With PBEsol (partly with r²SCAN force constants) + T-matrix and Boltzmann transport, we obtain for Li substituting for Si in zincblende SiC (neutral charge state, spin moment 3 μB, defect density 1×10²⁰ cm⁻³) (remark: the same calculation in r2SCAN missed its lab check; leaves out scattering by the defect's spin or reorientation; the change in the bonds probably reaches beyond the atoms calculated; from a small supercell, whose images affect the defect strongly) a mean phonon-defect scattering rate from the force-constant change alone (2 THz) of 0.54 ns⁻¹, a mean phonon-defect scattering rate from the force-constant change alone (3 THz) of 3.5 ns⁻¹, a mean phonon-defect scattering rate from the force-constant change alone (4 THz) of 34 ns⁻¹, a mean phonon-defect scattering rate from the force-constant change alone (6 THz) of 81 ns⁻¹, a mean phonon-defect scattering rate from the force-constant change alone (8 THz) of 140 ns⁻¹ and a mean phonon-defect scattering rate from the force-constant change alone (12 THz) of 150 ns⁻¹.
With CCSD(T)//ωB97X-D3(BJ), we obtain for the gas-phase ion-pair formation e⁻ + nOctSH → CH3CH2CH2CH2CH2CH2CH2CHSH⁺ + H⁻ + e⁻ (parent molecule: 1-octanethiol) (remark: not checked against measurements) a thermochemical threshold energy at 0 K of 9.91 eV.
With r²SCAN+rVV10, we obtain for the removal of one surface atom as GaF3(g) on reconstructed fluorinated β-Ga2O3(010) with terminal and bridging F after adsorption of 2.9 HF/nm² (surface area of 1.37 nm² per cell) (remark: not checked against measurements; a rebuilt layer, which a real surface needn't reach; an upper bound) a removal energy (at the easiest site found, with any ligands taken from the surface) of 4.13 eV.
Calculations on gaseous AlFCl2 (name: dichlorofluoroaluminium) with ωB97X-D3(BJ) yield a Hirshfeld charge on the Al atom of 0.64 e, a Hirshfeld charge on the F atom of -0.29 e and a Hirshfeld charge on each Cl atom of -0.18 e.